Simulation summary

Task: estimate the PET-OMat-S (machine-learned potential) result for TaNbP2 (space group P-6m2).
Answer: K0 193 GPa